DFT results

Crystal; Space group; System; Theory; Remark; net magnetic moment μ [μ_B/atom]; experiment
HfRuFe₄; No. 216; -; TPSS; -; 1.70; -
Ti₂CuPd₅; No. 139; (001) in-plane biaxial strain of -3.6%; HSEsol; -; 0.15; -
MoCu₂Ni; No. 123; using the MoRu₂Ni cell parameters; PBEsol+SOC; -; 0.67; -
VGaF₆; No. 148; +2.25% biaxial strain in (0001), no Poisson relaxation; MS2; -; 0.25; -
Mn5Mo; C2/m; -; r²SCAN+rVV10; doubtful; 2.56; -
LiMn₃S₄F₂; No. 164; [11-20] axis strained uniaxially by -2%; LDA; -; 1.18; -
NiMn; No. 166; -; r²SCAN; -; 2.07; -
NiCN₂; No. 166; (0001) in-plane biaxial strain of -1.5%; r²SCAN+rVV10; -; 0.00; -
MnFeSe₂; No. 115; -; N12-SX; -; 1.10; -
PtMnSe₄; No. 10; -; PBEsol; not the ground state; 0.48; -
AgErS2; R-3m; on the lattice of KErS2; WC; -; 0.74; -
Cr₂IrAu₅; No. 139; -; LDA; -; 0.99; -
Cr₂Fe₃CoGa₂C₂; No. 69; -; r²SCAN; -; 1.13; -
HfMnAu₄; No. 12; -; PBEsol; -; 0.70; -
CaInMnF₆; No. 149; -; BLYP; -; 0.44; -
GdScO₃; No. 62; [001] axis strained uniaxially by -3%; BEEF-vdW; -; 1.40; -
Gd2BiO2; I4/mmm; +0.5% uniaxial strain along [001]; PBEsol+U; -; 2.80; -
Zr₂VIn₃; No. 166; using the Zr₂VAl₃ cell parameters; PBEsol; -; 0.12; -
BaSrCrTaO₆; No. 216; -; PBEsol; not the ground state; 0.30; -
FePt₃; No. 123; -; PBEsol+SOC; -; 0.00; FePt3 (disordered, Fm-3m): saturation moment per atom 1 μB (disordered by plastic deformation, 24.9 at.% Fe)
ZrWCoSi₂; No. 119; (110) in-plane biaxial strain of +3%; AM05; -; 0.26; -
CoPt₈; No. 139; 10 GPa; LDA (VWN); -; 0.42; -
AlB2-type CrB₂; -; shear strain of +0.75% between the [1-100] and [11-20] directions; MS-B86bl; -; 0.65; -
Sr2MnO3; Immm; -; LDA; -; 0.57; -
Pt4Ni6LiAu; I4/mmm; -; PBEsol; -; 0.36; -
MnPbSeTe; No. 31; -; PBEsol+SOC; not the ground state; 1.24; -
Co₂Pt₈ZnCd; No. 139; -; r²SCAN; -; 0.47; -
Ni₂AuAg; No. 225; -; PBEsol+SOC; -; 0.11; -
FeGaPb; No. 216; -; PBEsol+SOC; not the ground state; 0.70; -
NbFeCoSi; No. 216; -; BEEF-vdW; -; 0.50; -
MnCo₅Ni₂; No. 139; -; HSE06; -; 1.86; -
CaVZnF₆; No. 149; (0001) in-plane biaxial strain of +3.6%; LDA+U; -; 0.33; -